Simulation summary

[r2SCAN+U] monoclinic manganese gallium oxide MnGa3O6 (space group C2/m): density = 5.79 g/cm³, energy above competing phases = 73 meV/atom
[r2SCAN] monoclinic cobalt gallium boride Co2GaB (space group C2/m): density = 8.34 g/cm³, energy above competing phases = 68 meV/atom, cohesive energy = 4.79 eV/atom, states at Fermi level = 0.35 per eV per atom
[r2SCAN+rVV10] monoclinic titanium tungsten oxide Ti2WO7 (space group P21): density = 5.25 g/cm³, energy above competing phases = 42 meV/atom, cohesive energy = 6.74 eV/atom
[r2SCAN+rVV10] trigonal IrSnTeSe6 (space group P312): formation energy = -0.29 eV/atom
[r2SCAN+rVV10] trigonal VSb2Se6 (space group P-31m): largest atomic moment = 1.67 μB, magnetisation = 0.00 T, size of the spin polarisation at Fermi level = 0.00 %, lead of parallel spins over the best other order = -127.3 meV per magnetic atom
[r2SCAN] Mn4CoAu (space group P42/mmc), (100) surface: surface energy = 1.61 J/m2
[r2SCAN+U] LiAl2Mo3O8 (space group R-3m): formation energy = -2.47 eV/atom
[r2SCAN] cubic Y-Ac-Au-Sn compound Y3AcAu4Sn4 (space group P-43m): density = 9.17 g/cm³, energy above competing phases = 50 meV/atom, cohesive energy = 4.46 eV/atom
[r2SCAN] tetragonal Mn-Co-Al compound MnCoAl2 (space group P4/mmm): formation energy = -0.41 eV/atom
[HSE06] orthorhombic AuTh5SiAs3 (space group Imm2): calculated band gap = 0.00 eV
[r2SCAN+DMFT at 600 K with a fixed double counting] alpha-NiS (space group P63/mmc), double counting: fixed, bands: r2scan, kelvin: 600: magnetic ions' share of the states at the poorer edge of the gap by DMFT, taken as 0 if there is no gap or a wide band sets it = 0.00 %
[r2SCAN] tetragonal Th2CuAgN2Te2(103) slab (space group P-4m2) (remark: may be polar): surface energy = 0.80 J/m2